| Formula | Symmetry | Method | Second-order elastic constant C44 [GPa] | Poisson's ratio ν_H in the Hill approximation | Polycrystalline longitudinal sound velocity [km s⁻¹] | Aggregate shear-wave velocity V_S [km s⁻¹] | Elastic Debye temperature θ_D [K] |
|---|---|---|---|---|---|---|---|
| AgCu₂PSe₄ | I-42m, No. 121 | PET-MAD-S 1.6 (machine-learned potential) | 25.80 | 0.345 | 4.000 | 1.944 | 232.8 |
| CaLaAuZn | F-43m | HSE06 hybrid DFT | 25.35 | 0.302 | 3.427 | 1.825 | 205.7 |